Simulation summary

According to HSE06 (partly with r2SCAN force constants) + T-matrix, substitutional potassium on the gallium site in zinc blende GaAs (relaxed off-site K configuration, -2 charge state) (remark: not checked against measurements; the defect's scattering is probably a little low; a weak resonance can come from the cell's size; from a small supercell, whose images affect the defect strongly; rough, as an atom is too loosely held to be harmonic) has a resonant phonon-scattering frequency of 1.3 THz.
At the r²SCAN level, an O atom (neighbours In at 2.05 Å (which has 3 O), In at 2.05 Å (5 O), In at 2.14 Å (5 O); 2.2 Å from the defect) at an O vacancy (charge +1; the missing O was bonded to 3 In and 1 Zn; nearest metals In at 1.6 Å, In at 2.0 Å, In at 2.8 Å, Zn at 2.8 Å and Zn at 3.3 Å) in amorphous InGaZnO4 of low density (5.24 g/cm³) (remark: not checked against measurements; a learned potential made the glass; this form is never the stable one in HSE06) shows an isotropic ¹⁷O hyperfine coupling of -29.0 MHz, a principal ¹⁷O hyperfine value (smallest in size) of -17.3 MHz, a principal ¹⁷O hyperfine value (middle in size) of -17.4 MHz and a principal ¹⁷O hyperfine value (largest in size) of -52.2 MHz.